DFT results

At the r2SCAN level, cubic CrPS [P213] shows a ⟨q_Bader⟩(Cr) of 1.23 e, a ⟨q_Bader⟩(P) of -0.33 e and a ⟨q_Bader⟩(S) of -0.90 e.
According to r2SCAN, rhombohedral cesium europium magnesium fluoride (Cs4EuMg3F12) [R-3m] has a m*_DOS (electrons) of 0.29 mₑ, an effective density of states in the conduction band at room temperature of 4e+18 per cm³, an energy distance to the next-lowest conduction band with the same spin orientation of 1.20 eV, an absolute energy difference between the majority- and minority-spin conduction band edges of 0.11 eV, a density of states effective mass of holes of 40 mₑ and a VB effective density of states at room temperature of 6.4e+21 per cm³.